Simulation summary

InGaAlSb3 in Imm2, (100) surface, 8.9 Å film
functional: HSE06
electron affinity (EA): 3.75 eV

tetragonal Al2CuNi in #123, Ga atom occupying an Al lattice site (Ga(Al)), doped with 12.5% gallium
functional: PBE
a: 2.919 angstrom
unit-cell parameter c: 5.970 angstrom
⟨dNN⟩ (dopant site, 14-fold coordination): 2.725 angstrom
relative change in mean atomic volume: 0.292 %

orthorhombic AsCd in #61, (010) surface plane, t_film = 7.8 Å
functional: PBEsol
specific surface energy: 0.52 J/m^2

cubic AsLiMg in #216, (110) surface plane, t_film = 11.0 Å
functional: LDA
calculated smallest direct gap: 1.298 eV

NaZnSb in P4/nmm, (100) surface, 11.0 Å film
functional: LDA
electron affinity (EA): 3.46 eV

rhombohedral GeSi3 in #148
functional: r2SCAN
DOS within ~0.4 eV of EF: 0.092 states/eV per atom

orthorhombic Ge2Si3Sn in #44, (010) surface plane, 8.1 Å slab, dangling bonds saturated with H
functional: HSE06@PBE
ionization potential: 4.76 eV

monoclinic BiS3Sb in #12, two-dimensional (2D) nanosheet, 2L
functional: HSEsol
electron affinity (EA): 4.90 eV

Al2GaSSe2, two-dimensional (2D) nanosheet
functional: LDA
ΔE_mix vs. isostructural 2D Ga3Se2S and 2D Al3Se2S: -11.96 meV/atom

cubic Ba2Si in #225
functional: PBEsol
calculated E_gap: 0.00 eV

orthorhombic CGe3Si3Sn in #25
functional: PBEsol
DOS within ~0.4 eV of EF: 0.175 states/eV per atom

monoclinic AlGa2N3 in #6
functional: PET-OMat-S (machine-learned potential)
mean atomic volume: 11.4 Å^3/atom

BN, C atom occupying a N lattice site (C(N)) in a sheet, doped with 6.25% carbon
functional: PBE
calculated width of the largest electronic gap close to EF: 3.470 eV
calculated HOMO-LUMO energy gap ΔEHL: 0.666 eV

tetragonal O6Pb2TiZr in #87
functional: PBE
remark: doubtful
me*: 0.84 m_e

D03 Co3Fe
functional: PBE
DOS within ~0.4 eV of EF: 1.248 states/eV per atom
spin polarization P close to the Fermi level: -75.02 %
G_VRH: 69.70 GPa
modulus of elasticity (Hill average): 187.0 GPa
highest spin magnetic moment among all atomic sites: 2.646 Bohr magnetons
enthalpy of mixing ΔH_mix with respect to pure Im-3m iron and Im-3m cobalt: -36.83 meV/atom

rhombohedral Al2O3 in #160, neutral O vacancy defect (v(O)) (site 1 of 3), 35-atom supercell, Al-rich conditions
functional: PBE
remark: doubtful: it includes the strain energy of another functional's geometry
ΔEf: 0.42 eV

orthorhombic BCo in #62
functional: PBEsol
electronic DOS g(EF): 0.101 states/eV per atom

trigonal Mo3SeTe7W in #156, Cr atom occupying a Mo lattice site (Cr(Mo)) (site 3 of 3), on 1 of 12 sublattice sites
functional: rVV10
energy of substitution: 0.67 eV

orthorhombic OsSe2 in #58, (010) surface plane, t_film = 6.0 Å
functional: SevenNet-l3i5 (machine-learned potential)
specific surface energy: 0.83 J/m^2

cubic CaPb3 in #221
functional: r2SCAN
remark: doubtful
DOS within ~0.4 eV of EF: 0.423 states/eV per atom

tetragonal CoHf2Mn in #123, (110) surface plane, t_film = 4.4 Å
functional: LDA (VWN)
remark: doubtful
DOS within ~0.2 eV of EF: 1.745 states/eV per atom

SnGe2 in P3m1, (11-20) surface, 4.2 Å film, hydrogen-capped
functional: PET-OMat-S (machine-learned potential)
surface energy γ relative to the bulk crystal and gas-phase H2: 0.272 J/m^2

trigonal Cd2MgS3 in #156, Cl atom occupying a S lattice site (Cl(S)) (next to 1 Cd and 3 Mg), on 1 of 12 sublattice sites
functional: PBEsol
a: 4.125 angstrom
unit-cell parameter c: 10.05 angstrom
⟨dNN⟩ (dopant site, 4-fold coordination): 2.712 angstrom
relative change in mean atomic volume: 2.742 %

orthorhombic O2Si in #20, (110) surface plane, t_film = 13.0 Å
functional: r2SCAN
electron affinity (EA): 4.19 eV
lab value: O2Si (phase not stated): electron affinity = 0.9 eV

trigonal GeMnSc2Te5 in #156
functional: rev-vdW-DF2
highest spin magnetic moment among all atomic sites: 4.149 Bohr magnetons

tolbachite (Cl2Cu), two-dimensional (2D) nanosheet, 2L
functional: r²SCAN+D3(BJ)
nearest-neighbor distance averaged over all atoms: 2.277 angstrom
distance between the outermost atomic planes: 8.490 angstrom
average layer-to-layer distance: 5.766 angstrom

In2S4Zn, Bi atom occupying a Zn lattice site (Bi(Zn)) in a sheet, biaxial ε∥ = +1.2%, doping level 1 in 4
functional: PBE+D3(BJ)
a: 3.962 angstrom
distance between the outermost atomic planes: 9.765 angstrom
⟨dNN⟩ (dopant site, 3-fold coordination): 2.635 angstrom
relative variation of the area per atom: 0.000 %

trigonal Al2AsSb in #156, (11-20) surface plane, t_film = 6.3 Å
functional: PBE
nearest-neighbor distance averaged over all atoms: 2.514 angstrom
geometric slab thickness excluding atomic radii: 4.911 angstrom
minimum atomic pair distance r_min: 2.438 angstrom

SnGeSi2O8 in C2
functional: MACE-MPA-0 (machine-learned potential)
formation energy per atom: -2.30 eV atom⁻¹

GeS3Se4Sn3Te, two-dimensional (2D) nanosheet
functional: LDA
remark: doubtful: the cell and its end members may not have kept one structure
ΔE_mix vs. isostructural 2D Sn3GeS4Se4 and 2D Sn3GeTe4Se4: -3.342 meV/atom

monoclinic AlN4Sc3 in #12, (010) surface plane, t_film = 7.7 Å
functional: HSEsol
calculated E_gap: 1.61 eV

Sc2InAl3N6 in P31m
functional: LDA
directional harmonic mean hole mass ⟨1/mh*⟩⁻¹: 3.485 m_e